DFT results

| Crystal | Case | Theory | Remark | Result |
|---|---|---|---|---|
| amorphous In-Ga-O with In:Ga = 1:5 | O atom (bonded to 1 In and 2 Ga at 1.83 to 2.12 Å), defect-free, quenched sample 6 | LAK on r2SCAN geometries | such values missed their lab check; a learned potential made the glass | quadrupole coupling C_Q of ¹⁷O 4.08 MHz |
| amorphous 2:3:1 indium-gallium-zinc oxide | O atom (bonded to 1 In and 2 Ga at 1.81 to 2.09 Å), defect-free, quenched sample 6 | r2SCAN with semicore states | such values missed their lab check; a learned potential made the glass | quadrupole coupling C_Q of ¹⁷O 4.48 MHz |
| amorphous 2:1:3 indium-gallium-zinc oxide | O atom (bonded to 2 In and 2 Zn; 3.95 Å from the defect) at interstitial H (charge -1; as H on metal; nearest metals Zn at 1.6 Å, In at 1.9 Å, Zn at 2.4 Å, Zn at 2.5 Å and Ga at 2.9 Å) | LAK on r2SCAN geometries | such values missed their lab check; a learned potential made the glass; usually not the lowest form at this charge | quadrupole coupling C_Q of ¹⁷O -0.56 MHz |
| amorphous In-Zn oxide (In:Zn = 1:3) | O atom (bonded to 1 In and 3 Zn; to 1 In and 4 Zn without the defect; 3.28 Å from the defect) at an O vacancy holding one H (charge -1; as H on metal; the missing O was bonded to 1 In and 3 Zn; nearest metals Zn at 1.9 Å, Zn at 2.0 Å, Zn at 2.1 Å, In at 2.2 Å and Zn at 3.1 Å) | HSE06 on r2SCAN geometries | such values missed their lab check; a learned potential made the glass; it may ionize in a larger cell; metals trap two of the electrons, and in HSE06 such forms are almost never as stable as charge +1 | quadrupole coupling C_Q of ¹⁷O 2.02 MHz |
| amorphous Ga-Zn-O with Ga:Zn = 2:1 | O atom (bonded to 1 Ga and 2 Zn at 1.86 to 2.00 Å), defect-free, quenched sample 7 | LAK on r2SCAN geometries | such values missed their lab check; a learned potential made the glass | quadrupole coupling C_Q of ¹⁷O -3.25 MHz |
| amorphous In₂O₃ | O atom (bonded to 4 In at 2.09 to 2.25 Å), defect-free, quenched sample 5 | r2SCAN with semicore states | such values missed their lab check; a learned potential made the glass | quadrupole coupling C_Q of ¹⁷O 3.15 MHz |
| a-InGaZnO₄ (cooling rate 3 K/ps) | O atom (bonded to 1 In, 1 Ga and 1 Zn; 2.79 Å from the defect) at an O vacancy with one H 4.4 Å away (charge +1; as H on metal; the missing O was bonded to 2 Ga and 1 Zn; the metals nearest to the vacant site are Ga at 1.8 Å, Ga at 2.0 Å, Zn at 2.7 Å, Zn at 2.9 Å and Zn at 3.2 Å) | r²SCAN | such values missed their lab check; a learned potential made the glass | quadrupole coupling C_Q of ¹⁷O -4.68 MHz; field-gradient asymmetry η 0.68 |
| amorphous 3:2:1 indium-gallium-zinc oxide | O atom (bonded to 1 In, 1 Ga and 1 Zn; 3.07 Å from the defect) at an O vacancy (charge +2; the missing O was bonded to 4 In; nearest metals In at 2.2 Å, In at 2.4 Å, In at 2.5 Å, In at 2.5 Å and In at 3.0 Å) | HSE06 on r2SCAN geometries | such values missed their lab check; a learned potential made the glass | quadrupole coupling C_Q of ¹⁷O 4.29 MHz |
| amorphous 10:1:1 indium-gallium-zinc oxide | O atom (bonded to 4 In; 2.85 Å from the defect) at an O vacancy holding one H (charge +1; as H on metal; the missing O was bonded to 2 In and 1 Ga; nearest metals In at 1.8 Å, In at 2.2 Å, Ga at 2.8 Å, In at 3.2 Å and In at 3.6 Å) | LAK on r2SCAN geometries | such values missed their lab check; a learned potential made the glass | quadrupole coupling C_Q of ¹⁷O -2.18 MHz |
| amorphous In-Zn-O with In:Zn = 2:1 | O atom (bonded to 4 In; 3.53 Å from the defect) (the higher in coupling of 2 such) at interstitial H (charge +1; as a hydroxyl; nearest metals In at 2.6 Å, In at 2.7 Å, In at 2.8 Å, In at 2.9 Å and In at 3.0 Å) | LAK on r2SCAN geometries | such values missed their lab check; a learned potential made the glass | quadrupole coupling C_Q of ¹⁷O 2.62 MHz |
| amorphous Ga-Zn oxide (Ga:Zn = 1:2) | O atom (bonded to 4 Zn at 1.92 to 2.10 Å), defect-free, quenched sample 5 | r2SCAN with semicore states | such values missed their lab check; a learned potential made the glass | quadrupole coupling C_Q of ¹⁷O 2.59 MHz |
| amorphous 4:2:3 indium-gallium-zinc oxide | O atom (bonded to 1 In, 1 Ga and 1 Zn; 2.50 Å from the defect) at an O vacancy with one H 2.2 Å away (charge -1; as H on metal; the missing O was bonded to 2 In and 2 Ga; the metals nearest to the vacant site are In at 1.5 Å, Zn at 1.7 Å, In at 2.3 Å, Ga at 2.8 Å and Ga at 3.7 Å) | HSE06 on r2SCAN geometries | such values missed their lab check; a learned potential made the glass; metals trap two of the electrons, and in HSE06 such forms are almost never as stable as charge +1 | quadrupole coupling C_Q of ¹⁷O 6.15 MHz |
| amorphous In-Zn-O with In:Zn = 5:1 | O atom (bonded to 4 In; 3.87 Å from the defect) at interstitial H (charge +1; as a hydroxyl; nearest metals In at 2.7 Å, Zn at 2.7 Å, In at 2.8 Å, In at 2.9 Å and In at 3.2 Å) | HSE06 on r2SCAN geometries | such values missed their lab check; a learned potential made the glass; includes a lasting rearrangement of the glass | quadrupole coupling C_Q of ¹⁷O 2.03 MHz |
| amorphous In-Ga-O with In:Ga = 1:2 | O atom (bonded to 2 In and 1 Ga; 3.05 Å from the defect) at interstitial H (charge -1; as a hydroxyl; nearest metals Ga at 2.5 Å, Ga at 2.6 Å, In at 2.9 Å, In at 3.1 Å and Ga at 3.3 Å) | r²SCAN | such values missed their lab check; a learned potential made the glass; it may ionize in a larger cell; metals trap two of the electrons, and in HSE06 such forms are almost never as stable as charge +1 | quadrupole coupling C_Q of ¹⁷O -4.43 MHz; field-gradient asymmetry η 0.79 |
| amorphous In-Ga-O with In:Ga = 3:1 | O atom (bonded to 1 In and 2 Ga at 1.83 to 2.17 Å), defect-free, quenched sample 6 | LAK on r2SCAN geometries | such values missed their lab check; a learned potential made the glass | quadrupole coupling C_Q of ¹⁷O 4.24 MHz |
| amorphous Ga-Zn oxide (Ga:Zn = 5:1) | O atom (bonded to 2 Ga and 1 Zn at 1.83 to 2.03 Å), defect-free, quenched sample 6 | LAK on r2SCAN geometries | such values missed their lab check; a learned potential made the glass | quadrupole coupling C_Q of ¹⁷O 3.78 MHz |
| amorphous Ga-Zn oxide (Ga:Zn = 1:1) | O atom (bonded to 2 Ga and 1 Zn at 1.84 to 1.99 Å) (the higher in coupling of 2 such), defect-free, quenched sample 6 | LAK on r2SCAN geometries | such values missed their lab check; a learned potential made the glass | quadrupole coupling C_Q of ¹⁷O 4.93 MHz |
| amorphous In-Ga-O with In:Ga = 1:1 | O atom (bonded to 3 In at 2.10 to 2.12 Å), defect-free, quenched sample 5 | LAK on r2SCAN geometries | such values missed their lab check; a learned potential made the glass | quadrupole coupling C_Q of ¹⁷O 4.38 MHz |
| amorphous In-Ga-Zn oxide (In:Ga:Zn = 1:4:1) | O atom (bonded to 3 In and 1 Ga at 2.00 to 2.30 Å), defect-free, quenched sample 8 | LAK on r2SCAN geometries | such values missed their lab check; a learned potential made the glass | quadrupole coupling C_Q of ¹⁷O 3.03 MHz |
| amorphous In-Ga-Zn oxide (In:Ga:Zn = 5:1:3) | O atom (bonded to 2 In and 1 Zn; 3.99 Å from the defect) at interstitial H (charge -1; as a hydroxyl; nearest metals In at 2.5 Å, In at 2.6 Å, In at 2.6 Å, Ga at 2.7 Å and Zn at 3.0 Å) | r²SCAN | such values missed their lab check; a learned potential made the glass; it may ionize in a larger cell; metals trap two of the electrons, and in HSE06 such forms are almost never as stable as charge +1 | quadrupole coupling C_Q of ¹⁷O 3.02 MHz; field-gradient asymmetry η 0.54 |
| amorphous In-Ga-O with In:Ga = 2:1 | O atom (bonded to 3 In and 1 Ga; 3.21 Å from the defect) at an O vacancy (charge 0; the missing O was bonded to 3 In; nearest metals In at 1.6 Å, In at 1.9 Å, In at 2.3 Å, In at 3.3 Å and In at 3.5 Å) | LAK on r2SCAN geometries | such values missed their lab check; a learned potential made the glass | quadrupole coupling C_Q of ¹⁷O 1.86 MHz |
| amorphous Ga₂O₃ | O atom (bonded to 3 Ga at 1.82 to 2.00 Å) (the 2nd highest in coupling of 3 such), defect-free, quenched sample 8 | r2SCAN with semicore states | such values missed their lab check; a learned potential made the glass | quadrupole coupling C_Q of ¹⁷O 4.82 MHz |
| amorphous 5:1:6 indium-gallium-zinc oxide | O atom (bonded to 3 In at 2.07 to 2.08 Å), defect-free, quenched sample 5 | LAK on r2SCAN geometries | such values missed their lab check; a learned potential made the glass | quadrupole coupling C_Q of ¹⁷O 4.24 MHz |
| amorphous In-Zn-O with In:Zn = 1:2 | O atom (bonded to 2 In and 2 Zn at 1.94 to 2.49 Å), defect-free, quenched sample 3 | LAK on r2SCAN geometries | such values missed their lab check; a learned potential made the glass; the sign means little, as η is near 1 | quadrupole coupling C_Q of ¹⁷O 1.22 MHz |